First-principles data

compound; symmetry; system; theory; electronic DOS in a window of about ±0.2 eV centered on the Fermi energy [states/eV per atom]
BaTiBi₃; P6₃/mmc, no. 194; -; r2SCAN+rVV10; 0.524
Y₄SeS₂; R-3m, no. 166; (10-11)-oriented surface, t_film = 13.3 Å; GGA-PBEsol; 0.694